DFT results

With spin-polarised G₀W₀@r2SCAN, we obtain for Ruddlesden-Popper Sr3Fe2O6 (I4/mmm) (start: r²SCAN) an E(lowest empty d) − E_CBM (G0W0, r2SCAN starting point) of 0.00 eV.